DFT results

| Compound | Space group | Case | Method | Average strain perpendicular to the loading direction [%] |
|---|---|---|---|---|
| rhombohedral BaO3Ti | - | +2% strain applied along the [0001] axis | DFT-PBE | -0.150 |
| AsNi2SbZn2 | P4mm, No. 99 | -1% strain applied along the [001] axis | DFT-PBEsol | 0.332 |
| MgNbO6Ta | P-421m, No. 113 | -2.4% strain applied along the [001] axis | DFT (r2SCAN) | 0.723 |
| tetragonal WSi2 | I4/mmm | +2.4% uniaxial strain along [110] | DFT-PBEsol | -0.301 |